Simulation summary

Formula, Symmetry, System, Method, Remark, Result
Ga2AlP3(100) surface, I-4m2, 3.9 Å thick layer, PBE+D3, doubtful: it includes the strain energy of another functional's geometry, surface energy γ 0.84 J/m^2
SnHfNb2S8, P3m1, "neutral Nb self-interstitial, 48-atom cell, chemical potentials of the pure elements", SevenNet-0 (machine-learned potential), doubtful: it includes the strain energy of another functional's geometry, E_f -1.23 eV